Computed values

r²SCAN run on Pd3Te2 [Ibam], (010) surface, 5.5 Å film finished: vacuum work function = 4.68 eV
SOGGA run on AgAu2Nb, (110) thin film, about 8 Å thick, with Cu for the outermost Ag finished: vacuum work function = 4.50 eV